Compound  Case  Functional  Nearest-neighbor Au-Se distance (charge state -2) [angstrom]  off-center displacement of Au (charge state -2) [angstrom]
2H-tungsten(IV) selenide  Au replacing W (AuW)  DD-RSH-CAM  2.46  0.63